Computed values

With r2SCAN, we obtain for the (10-11) surface of Bi in R-3m (A7 structure, 18.7 Å slab, with a stepped cut in a cell of 9.06 × 9.80 Å at 62°, on one of the slab's two faces, for the Bi atom 0.19 Å below the outermost atom) (remark: may depend on the slab's thickness) a Bader effective charge Q of -0.04 e and a shortest Bi-Bi interatomic distance of 3.049 angstrom.
Calculations on the (111) surface of AlP in F-43m (19.0 Å slab, with a stepped cut in a cell of 7.74 × 7.74 Å at 60°, on one of the slab's two faces, for the P atom 0.74 Å below the outermost atom) with r2SCAN (remark: may depend on the slab's thickness) yield a Bader effective charge Q of -1.98 e and a shortest P-Al interatomic distance of 2.325 angstrom.
With r2SCAN, we obtain for a (1 1 1) slab of tantalum nitride (TaN) in Fm-3m, No. 225 (17.8 Å asymmetric slab, cleavage between layers 1.27 Å apart, Ta outermost on one side, N on the other, 3.11 Å by 5.38 Å reconstructed cell, for the N at depth 2.12 Å on the Ta-terminated side) (remark: in r2SCAN the structure is unstable, or nearly so, even before it's strained; may depend on the slab's thickness; the slab may have begun to change phase, so it may depend on the thickness; the clean faces are a reconstruction, which may need heat to form; the slab has begun to turn into another phase) a Bader effective charge Q of -1.83 e and a shortest N-Ta interatomic distance of 2.144 angstrom.
Calculations on a (10-10) slab of boron nitride (BN) in P63/mmc, No. 194 (layered hexagonal structure, 17.3 Å slab, cut between atomic planes 1.44 Å apart, with B and N outermost on both sides, reconstructed in a cell of 2.50 × 13.05 Å, for the N atom 0.12 Å below the outermost atom) with r2SCAN+rVV10 (remark: the clean faces are a reconstruction, which may need heat to form; may depend on the slab's thickness; the slab may have begun to change phase, so it may depend on the thickness) yield a Bader effective charge Q of -2.26 e and a shortest N-B interatomic distance of 1.453 angstrom.